First-principles data

tetragonal Y₂ZrInN [P4/mmm] by r2SCAN → unscreened free-electron (Drude) plasma energy 3.20 eV, first (lowest) plasmon energy 8.60 eV, total solar absorptance of an opaque surface 50 %, visible transmittance T_vis at a film thickness of 10 nm 21 %, width of the hyperbolic region 0.00 eV, mean interband ε″ (800–2500 nm) 15
tetragonal BaNi₄As₃ [P4/mmm] by r2SCAN → density of electronic states at ε_F 0.61 per eV per atom
monoclinic CsCaVO₄ [P2₁/m] by r2SCAN → dE_g/dP 11.8 meV/GPa, computed bandgap volume deformation potential α_V -0.35 eV, computed volume deformation potential of the minimum direct band gap -0.61 eV, bulk modulus 29.4 GPa
Re7B3 [P63mc] by r2SCAN → imaginary part of the interband dielectric function at 3 eV 22, imaginary part of the interband dielectric function at 5 eV 15